Computed values

Compound, Space group, System, Theory, Remark, Result
gas-phase oxidative addition Ru(PhEt) + H2 → RuH2(PhEt), -, PhEt: ethylbenzene, ωB97X-D3(BJ), -, "cleaved H-H bond distance in the product 1.88 Å; Mayer index of the scissile H–H bond after cleavage, in the product 0.03; Ru–H internuclear separation for the product's new bond 1.60 Å; Hirshfeld atomic charge q(Ru) in the product 0.25 e"
2H-S2W, -, "C_S center, 2H polytype, at the measured lattice, charge 0, C3v symmetry, local vibrational mode: the highest of 2, 2-fold degenerate", r2SCAN, -, harmonic wavenumber 661 1/cm; ω_harm (reduced displacement set for functional comparison) 665 1/cm; harmonic vibrational wavenumber after ¹²C → ¹³C isotopic substitution of the defect's C 636 1/cm
gaseous Ni(iPr-amd), -, "name: (N,N'-diisopropylacetamidinato)nickel", ωB97X-D3(BJ), -, "q_Hirshfeld(Ni) 0.20 e; Hirshfeld charge on the N,N'-diisopropylacetamidinato ligand -0.19 e; Hirshfeld spin density on Ni 0.93; Hirshfeld spin population on the N,N'-diisopropylacetamidinato ligand 0.06"
IrCl⁻ formation through loss of neutral PF3 in DEA to gaseous IrCl(PF3), -, -, ωB97M-V//ωB97X-D3(BJ), not checked against measurements; a ground state's spin is unsure, thermodynamic threshold energy at 0 K 0.49 eV
monoclinic HfO2, P21/c, "vacancy of O, charge -1, spin 1/2, on the O site with 4 Hf at a mean 2.20 Å, about C1 symmetry, nucleus: Hf with 6 O at 2.08 to 2.26 Å, with the most spin", DD-PBE0 on HSE06 geometries, "hardly checked against measurements for such a metal; the orbital term is left out, and may be large; the isotropic part lacks core polarization", A_iso(¹⁷⁷Hf) -10.8 MHz; axial hyperfine constant b of hafnium-177 with A∥ = a + 2b 6.74 MHz
"4H-SiC(0001), with one H on each top Si atom", -, "Mo atom (in ClMoO2; bonded to 2 O and Cl, and to Si of the surface) of the adsorbed product of the step Si-H* + MoO2Cl2 → Si-MoO2Cl* + HCl, coverage 1.02 per nm²", r2SCAN on r2SCAN+rVV10 geometries, the product may have lower forms, Bader charge on Mo in the ground state 2.05 e
orthorhombic Pbcn Hf0.25Zr0.75O2, -, "zero stress, one Zr24Hf8O64 special quasirandom structure (SQS)", PBEsol, -, calculated energy band gap 4.53 eV
amorphous In-Ga oxide (In:Ga = 1:1), -, "O atom (bonded to 1 In and 2 Ga; 2.92 Å from the defect) at an O vacancy (charge 0; the missing O was bonded to 3 Ga; nearest metals Ga at 1.5 Å, Ga at 1.7 Å, Ga at 2.5 Å, In at 3.0 Å and Ga at 3.3 Å)", LAK on r2SCAN geometries, such values missed their lab check; a learned potential made the glass, ¹⁷O quadrupole coupling C_Q (eQV_zz/h) 5.76 MHz